First-principles data

SOGGA predicts that cubic Pb7SnSe8 (Fm-3m) has a modulus of rigidity (Hill average) of 29.95 GPa, a polycrystalline Young's modulus (Hill) of 76.11 GPa, a second-order elastic constant C11 of 145.2 GPa, a second-order elastic constant C12 of 10.36 GPa, a second-order elastic constant C44 of 16.17 GPa and a ν_VRH of 0.271.